Simulation summary

Ti4SiGe3 (Cm); PET-MAD-S 1.6 (machine-learned potential); V/N: 16 Å³ per atom
tetragonal TiZrNi intermetallic (I4mm); r²SCAN; V/N: 16 Å³ per atom